Simulation summary

We ran r2SCAN+rVV10 on GaPd$_{2}$Te [P2$_{1}$/c, #14] and found that its bulk modulus is 103 GPa.
Experiment gives InSb (phase not stated) a bulk modulus of 47.9 GPa (77.6 K, from single-crystal elastic constants). We ran r2SCAN+rVV10 on InSb-IV [Cmcm, #63] and found that its bulk modulus is 43 GPa.
When PbSc$_{3}$S [Cmcm, #63] is calculated with r2SCAN meta-GGA, the bulk modulus is 81 GPa.
When Zr$_{2}$CAs [P6$_{3}$/mmc, #194] is calculated with GGA-PBEsol, the bulk modulus is 174 GPa.
We ran r2SCAN meta-GGA on Ta$_{3}$TiB$_{8}$ [P6/mmm, #191] and found that its bulk modulus is 301 GPa.
We ran r2SCAN meta-GGA on GaInO$_{2}$ [Ima2, #46] and found that its bulk modulus is 65 GPa.
When Ta$_{2}$HfTe$_{6}$ [C2/m, #12] is calculated with r2SCAN+rVV10, the bulk modulus is 31 GPa.
When Bi$_{4}$Au$_{3}$La$_{3}$ [I$\bar{4}$3d, #220] is calculated with r2SCAN+rVV10, the bulk modulus is 74 GPa.